Crystal, Functional, Remark, Result
elementary step C2H5* + O* → CH3CH* + OH* on Mo(321), harmonic transition-state theory on RPBE//rev-vdW-DF2, -, "log10 of the site-normalized forward rate constant in s⁻¹ at unit coverages, 200 °C -2.7; log10 of the site-normalized forward rate constant in s⁻¹ at unit coverages, 300 °C -0.1; log10 of the site-normalized forward rate constant in s⁻¹ at unit coverages, 400 °C 1.8; log₁₀(k_−1/s⁻¹), reverse step, per site with θ = 1 for each reacting adsorbate, T = 300 °C 6.3"
Al(CH3)3F* dissociation into Al(CH3)2F* and CH3* on Ru(0001), harmonic transition-state theory on rev-vdW-DF2, this method missed its lab check on barriers; a bond is so stretched that an adsorbate may be little more than its pieces; a pose with a barely broken bond is lower; a reactant or product has no intact minimum, log10(k_f/s⁻¹) at 200 °C 11.8; log10(k_f/s⁻¹) at 300 °C 11.9; log10(k_f/s⁻¹) at 400 °C 11.9
elementary step CH2CHCHCO* + O* → CHCHCHCO* + OH* on Rh(211), harmonic transition-state theory on RPBE//rev-vdW-DF2, -, "log10 of the site-normalized forward rate constant in s⁻¹ at unit coverages, 200 °C -3.2; log10 of the site-normalized forward rate constant in s⁻¹ at unit coverages, 300 °C -0.5; log10 of the site-normalized forward rate constant in s⁻¹ at unit coverages, 400 °C 1.4; log₁₀(k_−1/s⁻¹), reverse step, per site with θ = 1 for each reacting adsorbate, T = 300 °C -0.7"
"H-transfer step from adsorbed CHOH to the Ir(111) surface, CHOH* → COH* + H*", harmonic transition-state theory on r2SCAN+rVV10//rev-vdW-DF2, the same calculation in rev-vdW-DF2 missed its lab check on barriers, "log10(k_f/s⁻¹) at 200 °C 9.4; log10(k_f/s⁻¹) at 300 °C 9.9; log10(k_f/s⁻¹) at 400 °C 10.2; log₁₀(k_−1/s⁻¹), reverse step, per site with θ = 1 for each reacting adsorbate, T = 300 °C 2.2"